Computed values

* TiMoFe2As4 (Pm): HISS density of states within about 0.2 eV of the Fermi level 0.165 states/eV per atom, spin polarisation near the Fermi level 35.96 %, largest spin moment on one atom 3.246 μB
* ordered In$_{0.5}$Ga$_{0.5}$P$_{0.5}$Sb$_{0.5}$ (R3m), +3% uniaxial strain along [11-20], other dimensions held: DFT-PBEsol energy relative to the unstrained cell 6.238 meV/atom, uniaxial stress, positive in tension 2.474 GPa
* Fe$_{7}$Al$_{2}$ (P$\bar{3}$m1): PET-OMat-S (machine-learned potential) volume 12 Å³/atom
* ordered Al$_{0.25}$Ga$_{0.75}$P$_{0.5}$As$_{0.5}$ (Cm), at 2 GPa: GFN1-xTB (tight binding) volume 22 Å³/atom
* MnAu$_{9}$Pt$_{2}$ (P4/mmm): PET-OMat-S (machine-learned potential) formation energy 0.0 eV/atom
* CdS (P63mc): DFT-r2SCAN hole mass (harmonic mean over directions) 0.351 m_e [measured: CdS (phase not stated): hole mass 0.8 m_e (weighted average)]
* Au$_{2}$CuSn$_{4}$ (C2/m), at 1 GPa: GAM density of states within about 0.2 eV of the Fermi level 0.336 states/eV per atom
* Zr4TiN5 (C2/m), on the lattice of Zr4TiO5: DFT-r2SCAN mean distance to the nearest neighbour 2.119 Å, mean distance from the N site to its first shell of neighbours 2.202 Å